Computed values

## amorphous In-Ga oxide (In:Ga = 1:5), Ga atom (bonded to 4 O; 3.92 Å from the defect) at an O vacancy with one H 2.9 Å away (charge -1; as H on metal; the missing O was bonded to 4 Ga; the metals nearest to the vacant site are Ga at 1.4 Å, Ga at 1.5 Å, Ga at 2.4 Å, Ga at 3.5 Å and Ga at 3.8 Å)
DFT-r2SCAN results
remark: such values missed their lab check; a learned potential made the glass; metals trap two of the electrons, and in HSE06 such forms are almost never as stable as charge +1
⁷¹Ga quadrupolar coupling constant C_Q: 22.7 MHz
asymmetry parameter of the nuclear quadrupole interaction: 0.76